First-principles data

Task: estimate the TASK result for interstitial O near the interface of amorphous Hf0.5Zr0.5O2 on amorphous SiO2 (1.2 Å into the amorphous Hf0.5Zr0.5O2 from interface 1, bonded to 3 Zr at charge +1, bonded to 3 Zr at charge -2) (remark: one site in one model; shallow levels aren't counted; includes a wider rearrangement of the stack; the defect moves or rebonds away from this site).
Answer: preferred charge state for a Fermi level at the valence band top of amorphous Hf0.5Zr0.5O2 0.00 e and stable charge state at the CBM of amorphous Hf0.5Zr0.5O2 -2 e

Task: estimate the DFT-r2SCAN result for vanadium (V, which isn't a vacancy) on Zn's site in Zn4SeS3 (space group P-43m) (an ordered alloy).
Answer: V–S nearest-neighbour bond length for charge +1 2.34 Å, V dopant offset from the lattice site at q = +1 0.02 Å, V–S nearest-neighbour bond length for charge 0 2.41 Å and V dopant offset from the lattice site at q = 0 0.18 Å

Q: What does HSE06-D3(BJ) on r²SCAN+rVV10 geometries give for single Se atom on free-standing graphene, divacancy with 4 rim C → N substitutions (remark: r2SCAN+rVV10 missed the one such barrier measured; the top is no saddle, but the path's highest minimum; only between two bound sites, not for getting free; partly strain, at r2SCAN+rVV10's lattice constant)?
A: The through-sheet diffusion barrier measured from the landing position is 0.00 eV.

Q: What does DFT-r2SCAN give for an extra Ag atom in amorphous InGaZnO4 (charge +2, mean over cells) (remark: a learned potential made the glass)?
A: The Bader charge of Ag at the highest-energy point of the migration path is 0.77 e, the net spin moment at the migration saddle point is 1 μ_B, the d_NN(Ag) at the migration transition state is 2.08 Å and the E_strain of the glass (transition state of migration) is 2.86 eV.

Q: What does r²SCAN ΔSCF give for a bismuth dopant on a hafnium site in hafnon (HfSiO4) (charge -1, atom: Si with 4 O at 1.61 to 1.63 Å, 3.0 Å from the defect) (remark: such values missed their lab check; the frozen core may make Si's shifts 10 to 20% too large)?
A: The Si 2p XPS chemical shift relative to the defect-free host is -0.49 eV, the initial-state component of the silicon 2p XPS chemical shift, referenced to the defect-free host is -0.47 eV and the ΔE_B(Si 2p) due to final-state effects (vs. the pristine host) is -0.02 eV.

Task: estimate the rev-vdW-DF2 result for the reaction Rh(acac)(cod)* → Rh(CH3C(O)CHC(CH2)O)(cod)* + H* on Rh(111) precovered with 11.4 Al per nm² (1.57 nm² cell, acac: acetylacetonate, cod: 1,5-cyclooctadiene) (remark: the layer has a lower arrangement that the search missed; the surface itself rearranges; the search may have missed a lower arrangement of the layer).
Answer: length of the breaking C-H bond in the transition state 1.60 Å, absolute value of the transition-state imaginary frequency, frozen slab 1346 1/cm, transition-state net Bader charge of the adsorbate -3.97 e and zero-point vibrational energy correction to the forward reaction barrier -0.21 eV

Task: estimate the PBE0-D3(BJ)//ωB97X-D3(BJ) result for the gas-phase insertion MoH2(EtCp)2 + SiF2 → MoH(SiHF2)(EtCp)2 (remark: the same calculation in ωB97M-V missed its lab check on activation energies; part of the path wasn't followed, so the barrier may be higher).
Answer: enthalpy barrier at 298 K for the singlet channel relative to the free reactants 7.5 kJ mol⁻¹

Task: estimate the optB86b-vdW on r²SCAN geometries result for beryllium impurity atoms dissolved in hexagonal TaN (space group P-6m2, no. 187) (rich limits from the elemental reference phases or the onset of spontaneous vacancy formation, neglecting secondary compound phases) (remark: not checked against measurements).
Answer: Q_int (equilibrium, Ta-rich, from the most stable site) 4.21 eV and Q_int (equilibrium, N-rich, from the most stable site) 6.52 eV